First-principles data

According to DD-r2SCANH with spin-orbit coupling, LiAg3O2 (Ibam, #72) has a DD-r²SCANH E_g(min. direct) − E_g(fundamental) of 0.00 eV.
According to DD-r2SCANH with spin-orbit coupling, TeO2 (Fdd2) has a DD-r²SCANH E_g(min. direct) − E_g(fundamental) of 0.72 eV.